Computed values

compound  symmetry  case  method  density of electronic states g(E) within roughly 0.2 eV on either side of the Fermi level [states/eV per atom]
In4AsSb3  P3m1  on the lattice of Ga4AsSb3  rSCAN  0.016
ZrNi$_3$GeSi$_3$  Pm  in the TiNi$_3$GeSi$_3$ lattice  r²SCAN  0.516